DFT results

According to r2SCAN, Cl on Se's site next to N on Se's site in zinc-blende ZnSe in F-43m (charge 0, Cs symmetry) has a N–Zn separation averaged over 4 neighbours of the defect's nitrogen atom (64-site supercell, single-k-point sampling) of 1.962 Å and a total magnetic moment (spin contribution) of 0 Bohr magnetons.